Simulation summary

substitutional Ge at the Σ5(310)[001] symmetric tilt grain boundary in fcc Cu (one Ge atom per 0.20 nm² of boundary, pulled along its normal at 0 K with the lateral lattice held, 40-site bicrystal 3.6 Å across at its narrowest with boundaries 12 Å apart, strain counted from the clean bicrystal's length, tension positive) was studied in RPBE, where its σ_n at ε = 0% equals -1.5 GPa, its σ_n at ε = 3% equals 2.7 GPa, its σ_n at ε = 6% equals 6.1 GPa, its σ_n at ε = 9% equals 8.6 GPa, its σ_n at ε = 12% equals 10.2 GPa and its σ_n at ε = 13.5% equals 10.3 GPa.